Calculated properties

ordered W$_{0.25}$Mo$_{0.75}$Te$_{2}$ (Pmm2), (010) in-plane biaxial strain of +0.8% by GW (G0W0 from PBE) => calculated minimum vertical band gap 1.006 eV
rock-salt potassium hydride by PBE => static dielectric constant ε$_{0}$ 8.3